Formula & Case & Functional & Remark & Barrier height ΔE‡ referenced to the adsorbed reactant state [eV] & Barrier height measured from the separated reactants [eV] & Transition-state energy relative to the adsorbed products [eV] & Overall ΔE‡ including the desorption step (greatest rise from any state to any that follows it) [eV] \\
\hline
α-cristobalite SiO2(101) slab with 4.9 single Si–OH groups per square nanometer of surface & reaction Ge-O-H* + SiCl4 → Ge-O-SiCl3* + HCl (next cycle's ligand exchange; following O-H* + GeCl4 → O-GeCl3* + HCl and then O-GeCl3* + H2O → O-GeCl2(OH)* + HCl and then O-GeCl2(OH)* + H2O → O-GeCl(OH)2* + HCl and then O-GeCl(OH)2* + H2O → O-Ge(OH)3* + HCl; the grafted Ge is bonded to one O of the surface), simulation box cross-sectional area: 1.63 nm2 & HSE06-D3(BJ)//r²SCAN+rVV10 with a CCSD(T) cluster correction & r2SCAN+rVV10 missed its lab check on barriers; a lower path may exist & 0.93 & 0.45 & 1.30 & 0.93 \\